Simulation summary

r2SCAN+rVV10 run on initially bare Ir(111), after adsorbing 11.8 S per nm², 0.76 nm² cell (remark: a rebuilt layer, which a real surface needn't reach; from a provisional projection) finished: initial (pre-modification) average ICOHP of the surviving Ir–Ir back bonds of a lifted surface Ir that gains 4 S from the added atoms = -1.57 eV, ICOHP_avg of the unbroken back bonds to Ir following modification (raised surface Ir bearing 4 added S) = -0.86 eV